post-perovskite calcium iridate by PBE -> spin polarisation near the Fermi level -23.86 %, largest local spin magnetic moment μ_spin 0.346 μ_B